Calculated properties

LaMgSiB3 (P4/mmm) / phonons alone in r²SCAN, at 300 K / electron mean free path λ at 300 K (r2SCAN): 21.5 nm
BaPt (P63/mmc) / phonons alone in r²SCAN, at 300 K / electron mean free path λ at 300 K (r2SCAN): 19.4 nm
ordered TiZnGa0.5Al1.5 (Cmmm) / phonons alone in r²SCAN, at 300 K / electron mean free path λ at 300 K (r2SCAN): 20.5 nm
NaCl-type thorium monophosphide / phonons alone in r²SCAN, at 300 K / electron mean free path λ at 300 K (r2SCAN): 8.6 nm
CaNi2B2N (I4/mmm) / phonons alone in r²SCAN, at 300 K / electron mean free path λ at 300 K (r2SCAN): 5.0 nm
NiPdBe2 (Fm-3m) / phonons alone in r²SCAN, at 300 K / electron mean free path λ at 300 K (r2SCAN): 12.7 nm
K2H (P-3m1) / phonons alone in r²SCAN, at 300 K / electron mean free path λ at 300 K (r2SCAN): 42.0 nm
ZrBe5 (P6/mmm) / phonons alone in r²SCAN, at 300 K / electron mean free path λ at 300 K (r2SCAN): 9.5 nm
CsRuIrAs2 (I-4m2) / phonons alone in r²SCAN, at 300 K / electron mean free path λ at 300 K (r2SCAN): 15.2 nm
YNiH3 (Pm-3m) / phonons alone in r²SCAN, at 300 K / electron mean free path λ at 300 K (r2SCAN): 7.8 nm
TiRh2Be (Fm-3m) / phonons alone in r²SCAN, at 300 K / electron mean free path λ at 300 K (r2SCAN): 57.7 nm
LiLaAu2P2 (P-3m1) / phonons alone in r²SCAN, at 300 K / electron mean free path λ at 300 K (r2SCAN): 19.0 nm
LiPtH2 (P4/mmm) / phonons alone in r²SCAN, at 300 K / electron mean free path λ at 300 K (r2SCAN): 27.7 nm
Rh3BeH (P4/mmm) / phonons alone in r²SCAN, at 300 K / electron mean free path λ at 300 K (r2SCAN): 3.6 nm
CsCu2Si (R-3m) / phonons alone in r²SCAN, at 300 K / electron mean free path λ at 300 K (r2SCAN): 6.3 nm
NbO-type tungsten mononitride / phonons alone in r²SCAN, at 300 K / electron mean free path λ at 300 K (r2SCAN): 6.6 nm